{"compound": "Cu", "space_group": "Fm-3m", "system": "brittle cleavage along a (100) sheet of Cr solutes occupying Cu lattice sites, Γ_Cr = 3.92 nm⁻² (1 per 4 primitive 2D cells), cell charge q = 0, cleaved between atomic planes spaced by 1.79 Å", "method": "r2SCAN", "remark": "this method missed its lab check", "change in the relaxed work of separation per Cr atom (its segregation energy from the crystal to the new surface, negative if it embrittles) [eV]": -0.14, "relative change in the relaxed work of separation (from the pure crystal's) [%]": -2.4}